Calculated properties

| Compound | Case | Functional | Remark | Result |
|---|---|---|---|---|
| otherwise hydrogen-terminated Si(110) surface | reaction GeCl3* + H* → GeCl2* + HCl(g) (elimination from an adsorbed fragment; the group's Cl leaves with the other site's H) at two bonded surface atoms (Si-GeCl3 and Si-H), simulation cell of area 1.25 nm² | r2SCAN+rVV10 | the saddle may be that of another motion | Cl-H distance at the transition state (a bond that the reaction forms) 1.35 Å; Ge-Cl distance at the transition state (a bond that the reaction breaks) 3.88 Å; Si-H distance at the transition state (a bond that the reaction breaks) 2.19 Å |
| Si(111) with hydrogen termination | reaction Cl(g) + H* → HCl(g) (abstraction by a radical) at a surface Si atom, simulation cell of area 1.15 nm² | r2SCAN+rVV10 | a state is metallic, and so sensitive to the k-mesh; other bonds change too | Cl-H distance at the transition state (a bond that the reaction forms) 1.96 Å; Si-H distance at the transition state (a bond that the reaction breaks) 1.54 Å; lower bound on the transition state's imaginary frequency 337 cm-1 |
| otherwise adsorbate-free GaAs(110) surface | reaction Cl* + H* → HCl(g) (recombinative desorption) at two bonded surface atoms (Ga-Cl and As-H), surface supercell of 1.35 nm² | r2SCAN+rVV10 | - | Cl-H distance at the transition state (a bond that the reaction forms) 1.65 Å; As-H distance at the transition state (a bond that the reaction breaks) 1.75 Å; Ga-Cl distance at the transition state (a bond that the reaction breaks) 2.43 Å; lower bound on the transition state's imaginary frequency 742 cm-1 |